* Ru5MnCa24O36 [P-3]: r²SCAN atomic volume 12.6 Å3/atom
* SnHo3Se2 [Immm]: r2SCAN+rVV10 atomic volume 25.1 Å3/atom
* Sn8AgPd16Hf7 [Fm-3m]: r²SCAN atomic volume 17.6 Å3/atom
* Nb24ScLa7O72 [Cm]: r²SCAN atomic volume 14.0 Å3/atom